Simulation summary

compound & symmetry & case & theory & remark & result & experiment \\
\hline
FeCoNi2 & Pmm2 & +1.6% biaxial strain in the (010) plane & WC & - & calculated energy band gap 0.00 eV & - \\
GeSb2Te4 & - & sheet, -2% biaxial strain in its plane & GGA-PBE & doubtful & ionization potential 4.40 eV & - \\
YScIn2N4 & Pmmm & Pmm2 configuration, 62% heteroatomic pairs & GGA-PBE & - & energy relative to the Pmm2 ordering with 46% unlike pairs 23.75 meV/atom & - \\
ordered Sn0.5Si0.5O2 & P2 & under uniaxial strain of -2% in the [010] direction & PET-OMat-S (machine-learned potential) & - & volume 14.6 Å3/atom & - \\
Rb2CdHfSe4 & P-6m2 & -0.75% equibiaxial strain in (0001) & rev-vdW-DF2 & doubtful & mean density of states in a window of roughly ±0.2 eV centred on E_F 0.541 states/eV per atom & - \\
w-BN & P63mc & - & HSEsol & - & calculated energy band gap 6.44 eV & BN (phase not stated): band gap 6.4 eV (300 K, indirect) \\
ScAlGa6O12 & P1 & - & GGA-PBE & - & calculated energy band gap 2.50 eV & - \\
Sb2Se3 & Pnma & under uniaxial strain of +1.5% in the [010] direction & PBE+D3(BJ) & - & calculated lowest direct band-gap energy E_dir 0.786 eV & unstrained Sb2Se3 (orthorhombic, Pnma): smallest direct gap 1.17 eV (298 K) \\
Ga2AlBN4 & Pm & - & SevenNet-l3i5 (machine-learned potential) & - & volume 9.9 Å3/atom & - \\
YAg3Si2 & P6/mmm & - & MACE-MPA-0 (machine-learned potential) & - & formation energy -0.08 eV per atom & - \\
CuBiSe2 & R3m & - & AM05 & doubtful: it includes the strain energy of another functional's geometry & formation energy -0.07 eV per atom & CuBiSe2 (phase not stated): formation enthalpy -105.9 kJ/mol (298 K, EMF) \\
BaSiSb2 & P3m1 & - & GGA-PBE & - & mean density of states in a window of roughly ±0.2 eV centred on E_F 0.868 states/eV per atom; mean carrier speed at the Fermi energy 3.385 10⁵ m/s & - \\
OsFeNi6 & C2/m & -1.5% equibiaxial strain in (001) & GGA-PBE & - & mean density of states in a window of roughly ±0.2 eV centred on E_F 1.122 states/eV per atom; spin polarization P close to the Fermi level -17.02 %; maximum atom-resolved spin moment 2.882 μ_B; energy relative to the unstrained structure 5.674 meV/atom; mean in-plane stress σ_∥ (positive = tensile) -5.546 GPa & - \\
ordered Ta0.5Nb0.5P & Pc & +0.75% equibiaxial strain in (001) & SevenNet-0 (machine-learned potential) & - & volume 16.2 Å3/atom & - \\
rhombohedral RbGeI3 & R3m & - & r²SCAN & - & effective mass of electrons 0.27 m_e & - \\
RuOS & Pmn2_1 & +1.6% equibiaxial strain in (001) & GW (G₀W₀@PBE) & - & calculated lowest direct band-gap energy E_dir 2.105 eV & - \\